At the collision-limit rate theory on r2SCAN-D4//ωB97X-D3(BJ) level, the gas-phase protolysis Ni(acac)2 + CH3CH(CH3)OH → Ni(CH3CH(CH3)O)(acac) + Hacac (Hacac: acetylacetone (enol), acac: acetylacetonate) (remark: the same calculation in ωB97M-V missed its lab check on rates; no saddle was found, and the real rate may be far lower; a ground state's spin is unsure) shows a log10 k_∞ at 100 °C (upper limit, k_∞ in cm³ molecule⁻¹ s⁻¹) of -22.2, a log10 k_∞ at 200 °C (upper limit, k_∞ in cm³ molecule⁻¹ s⁻¹) of -19.4, a log10 k_∞ at 300 °C (upper limit, k_∞ in cm³ molecule⁻¹ s⁻¹) of -17.5 and a log10 k_∞ at 400 °C (upper limit, k_∞ in cm³ molecule⁻¹ s⁻¹) of -16.3.
At the r2SCAN level, a primary knock-on phosphorus atom in indium(III) phosphide (F-43m) (individual trajectory, 144-atom cell, T = 0 K, struck atom bound to 4 In atoms and given 10.9 eV of kinetic energy, directed about 3° from [100] and 52° from the direction of a bonding partner, In atom 4.5 Å forward along the recoil axis at a lateral offset of 1.9 Å) (remark: not checked against measurements) shows a trajectory's peak potential energy above that of the defect-free crystal of 9.23 eV.